At the DD-PBE0 level, amorphous In-Ga-Zn oxide (In:Ga:Zn = 4:1:1) (remark: a learned potential made the glass) shows an electronic dielectric constant ε∞ of 3.89.
According to r²SCAN on r²SCAN+rVV10 geometries, GaAs(100)-(2×2), ending in As dimers with one H each has an out-of-plane electronic dielectric constant at the center of a thin slab of 11.6.
At the DD-PBE0 level, amorphous In-Sb oxide (In:Sb = 5:1) (remark: a learned potential made the glass; not checked against measurements) shows an electronic dielectric constant ε∞ of 4.00.
According to DFT-r2SCAN, amorphous InGaZnO4 of low density (4.75 g/cm³) (remark: a learned potential made the glass) has an electronic dielectric constant ε∞ of 3.38 and a density of 4.75 g/cm³.
At the DFT-r2SCAN level, amorphous indium gallium zinc oxide with In:Ga:Zn = 10:1:1 (remark: a learned potential made the glass) shows an electronic dielectric constant ε∞ of 4.41 and a density of 6.57 g/cm³.